First-principles data

We ran GGA-PBEsol on MgZrIrIn (F-43m) (remark: without LO-TO splitting) and found that its highest optical phonon frequency at Γ is 295 cm-1.
We ran SevenNet-0 (machine-learned potential) on Nb2Ca3O8 (R-3m) (remark: without LO-TO splitting) and found that its highest optical phonon frequency at Γ is 874 cm-1.
We ran PET-MAD-S 1.6 (machine-learned potential) on GaHf4GeC2 (P-6m2) (remark: without LO-TO splitting) and found that its highest optical phonon frequency at Γ is 571 cm-1.
When Ca3Cu2Be2P4 (P-3m1) is calculated with r2SCAN meta-GGA (remark: without LO-TO splitting), the highest optical phonon frequency at Γ is 545 cm-1.
When Mo2Ru3 (P3m1) is calculated with PET-OMAD-S (machine-learned potential) (remark: without LO-TO splitting), the highest optical phonon frequency at Γ is 245 cm-1.
We ran PET-MAD-S 1.6 (machine-learned potential) on Mo14NbTi (Cmmm) (remark: without LO-TO splitting) and found that its highest optical phonon frequency at Γ is 260 cm-1.
When ordered Sn0.5Si2.5N4 (Pm) is calculated with GFN1-xTB (tight binding) (remark: without LO-TO splitting), the highest optical phonon frequency at Γ is 931 cm-1.
When Sr3TiSnO7 (I4mm) is calculated with GGA-PBEsol (remark: without LO-TO splitting), the highest optical phonon frequency at Γ is 775 cm-1.
When NaBe4As3 (P4/mmm) is calculated with GGA-PBEsol (remark: without LO-TO splitting), the highest optical phonon frequency at Γ is 560 cm-1.
When MoCrC2 (P-6m2) is calculated with MACE-MPA-0 (machine-learned potential) (remark: without LO-TO splitting), the highest optical phonon frequency at Γ is 553 cm-1.
When PdCo3Mn4 (P4/mmm) is calculated with GGA-PBEsol (remark: without LO-TO splitting), the highest optical phonon frequency at Γ is 317 cm-1.
We ran MACE-MPA-0 (machine-learned potential) on Cd3MgSeTe3 (Amm2) (remark: without LO-TO splitting) and found that its highest optical phonon frequency at Γ is 237 cm-1.